First-principles data

Within HSE06 with spin–orbit coupling, n-type conduction in Li4Ta3NbO12 (space group R3, #146) is found to have a (S²σ/τ)_max at T = 300 K of 23 ×10¹⁰ W/(m K² s), a (S²σ/τ)_max at T = 600 K of 35 ×10¹⁰ W/(m K² s) and a (S²σ/τ)_max at T = 900 K of 36 ×10¹⁰ W/(m K² s).

Within HSE06 with spin–orbit coupling, n-type conduction in InSeF (space group C2/m, #12) is found to have a Seebeck coefficient (1e+18 cm⁻³ doping, 600 K) of -408 μV K⁻¹, a Seebeck coefficient (1e+19 cm⁻³ doping, 600 K) of -218 μV K⁻¹ and a Seebeck coefficient (1e+20 cm⁻³ doping, 600 K) of -73 μV K⁻¹.

Within r²SCAN, zinc-blende SnGe is found to have a pressure dependence ∂ν_i/∂P of the highest-frequency vibration of 5.2 cm-1/GPa, a Grüneisen parameter γ_i of the highest-wavenumber mode of 1.20, a minimum mode Grüneisen parameter γ_min (ω ≥ 50 cm-1) of 1.2 and a bulk modulus of 55 GPa.

Within GGA-PBEsol, EuRh2 (space group Fd-3m, #227) is found to have a ρ(300 K) of 26.0 micro-ohm cm.

Within r²SCAN, La2MgRhO6 (space group P21/c, #14) is found to have a phonon band centre of 320 cm^-1, a Debye temperature from the mean phonon frequency of 614 K, a largest phonon DOS gap of 34 cm^-1, a ZPE of 59.5 meV/atom and a c_v at 298 K of 0.399 J/(g K).

N-type conduction in Te3Se4 (space group C2/m, #12) was studied in HSE06 with spin–orbit coupling, where its Seebeck coefficient (1e+18 cm⁻³ doping, 300 K) equals 1 μV K⁻¹, its Seebeck coefficient (1e+19 cm⁻³ doping, 300 K) equals 1 μV K⁻¹, its Seebeck coefficient (1e+20 cm⁻³ doping, 300 K) equals 2 μV K⁻¹ and its Seebeck coefficient (1e+21 cm⁻³ doping, 300 K) equals 10 μV K⁻¹.

Si7C (space group P-43m, #215) was studied in r²SCAN, where its phonon contribution to the Helmholtz free energy (T = 50 K) equals 69 meV/atom, its phonon contribution to the Helmholtz free energy (T = 100 K) equals 69 meV/atom, its phonon contribution to the Helmholtz free energy (T = 200 K) equals 62 meV/atom, its phonon contribution to the Helmholtz free energy (T = 298 K) equals 48 meV/atom, its phonon contribution to the Helmholtz free energy (T = 600 K) equals -29 meV/atom and its phonon contribution to the Helmholtz free energy (T = 1000 K) equals -187 meV/atom.

Sr2CoInO5 (space group Cmc21, #36) (600 K) was studied in r²SCAN+U, where its phonon thermal conductivity in the a direction inside one 100 nm grain equals 2.2 W/(m·K), its κ_L along b in a single 100 nm grain equals 1.3 W/(m·K) and its c-axis lattice thermal conductivity of a single 100 nm grain equals 1.2 W/(m·K).